## clean W(110) surface, H2O adsorbed on a full inhibitor layer of pyrrole (bound by pyrrole → C4H4N* + ½ H2; 4.7 per nm²), 1.48 nm² cell
transition-state theory on rev-vdW-DF2//r2SCAN+rVV10 results
remark: r2SCAN+rVV10 missed its lab check on layers' densities and losses
Arrhenius activation energy of molecular desorption (250 °C): 0.33 eV
log10 of the rate constant of molecular desorption in s⁻¹ (150 °C): 11.2
log10 of the rate constant of molecular desorption in s⁻¹ (250 °C): 12.0
log10 of the rate constant of molecular desorption in s⁻¹ (350 °C): 12.5
log10 of the rate constant of molecular desorption in s⁻¹ (450 °C): 12.8

## clean Cu(111) surface, reaction Mn(iPr-amd)2 → C16H33MnN4* + H* (by C-H scission; Mn(iPr-amd)2 = bis(N,N'-diisopropylacetamidinato)manganese), 1.48 nm² cell
rev-vdW-DF2//r2SCAN+rVV10 results
remark: not checked against measurements
reaction energy (from the separated reactants to the adsorbed products, with the surface annealed): -1.32 eV